Computed values

At the PET-OMat-S (machine-learned potential) level, MnRuPt2Ni2 in P2/m shows a formation energy of -0.1 eV/atom. According to PET-OMAD-S (machine-learned potential), YTiMoIr2 in I-4m2 has a lowest optical phonon at the zone centre (negative if imaginary) of 110.0 cm⁻¹. According to r2SCAN+SOC, TiZrW2C4 in P2/m has a density of states within about 0.2 eV of the Fermi level of 0.285 states/eV per atom. At the WC level, silicon diphosphate in P63/m (+2% biaxial strain in the (0001) plane) shows an electron effective mass of 0.67 m_e. According to GGA-PBEsol, IrAuS4 in P2/m (remark: doubtful) has a static dielectric constant of 19. At the HISS level, C3H12AlN in R3m (at 1 GPa) shows a calculated band gap of 7.3 eV. At the rVV10 level, C4H20B4Cl2N2O6 in P-1 (+0.8% uniaxial strain along [010]) shows a volume of 9 Å³/atom. At the HSE06+D3(BJ) level, W5Se2 in I4/mmm shows a volume of 16 Å³/atom. At the r²SCAN level, Mg6SnAl in P4/mmm (+1.5% biaxial strain in the (100) plane, other dimensions held) shows a mean distance to the nearest neighbour of 3.096 Å, a shortest distance from Mg to its first shell of neighbours of 3.081 Å and a longest distance from Mg to its first shell of neighbours of 3.208 Å. At the BEEF-vdW level, NaPbRhH6 in F-43m shows a lowest optical phonon at the zone centre (negative if imaginary) of 64.83 cm⁻¹. According to WC, MoTlF6 in Fm-3m has a density of states within about 0.2 eV of the Fermi level of 1.045 states/eV per atom, a spin polarisation near the Fermi level of 100 % and a largest spin moment on one atom of 0.778 μB. According to GGA-PBEsol, Zr6GeP2 in P-62m has a density of states within about 0.2 eV of the Fermi level of 0.331 states/eV per atom.